Simulation summary

Within DD-PBE0 on HSE06 geometries, a W$_{\mathrm{Hf}}$-Ca$_{\mathrm{Hf}}$ pair in monoclinic hafnium(IV) oxide (charge +1, spin 1/2, about C1 symmetry, nucleus: Hf with 7 O at 2.04 to 2.23 Å, 2.22 Å from the atom with the most spin) (remark: this charge is never the stable one; the isotropic part lacks core polarization) is found to have an isotropic ¹⁷⁷Hf hyperfine coupling a of -14.6 MHz and an axial ¹⁷⁷Hf hyperfine coupling b (A∥ = a + 2b) of -0.64 MHz.